Simulation summary

## CCl₄ adsorbate on the (101) surface of α-cristobalite SiO₂ with a single silanol coverage of 4.9 per nm², intact molecule, surface coverage 0.61 nm^-2
r²SCAN+rVV10 results
shortest hydrogen bond (O-H···Cl, from the surface's H to the acceptor): 2.59 Å
largest change in C-Cl bond length on adsorption: 0.015 Å

## SiH3(NEt2) adsorbed on TiN(111), with a full layer of NH in the places of the next N, coverage 1.08 per nm², intact
r²SCAN+rVV10 results
remark: an idealized termination
shortest hydrogen bond (N-H···N, from the surface's H to the acceptor): 2.22 Å

## tricarbonyl(2,3-dimethylbutadiene)ruthenium adsorbed on β-Si3N4(0001) with 6.0 NH2 and 6.0 NH per nm², intact molecule, surface coverage 0.67 nm^-2
r²SCAN+rVV10 results
shortest hydrogen bond (N-H···O, from the surface's H to the acceptor): 2.26 Å